Computed values

crystal; symmetry; system; method; result
SrSi2 (strontium disilicide); P4132; (001) surface plane, 8.2 Å thick layer; r2SCAN meta-GGA; surface energy 0.93 J/m²
Mo2SeTe3; Pm; Bi substituting for Te (site 3 of 6), 16.7% Bi; DFT-LDA; density of states within about 0.4 eV of the Fermi level 0.425 states/eV per atom
ordered CdS0.5Se0.5; R3m; (11-20) surface plane, 4.3 Å thick layer; HSE06 hybrid DFT; ionization potential 6.47 eV
CuPt-ordered Ga2AsSb; R3m; (11-20) surface, 8.3 Å film; DFT-LDA; ionization potential 4.91 eV